Computed values

r2SCAN+D3(BJ) run on Pt3TaSe8 (space group No. 164), neutral platinum on the selenium site (site 1 of 4), 36 atoms/cell finished: density of states within about 0.4 eV of the Fermi level = 0.219 states/eV per atom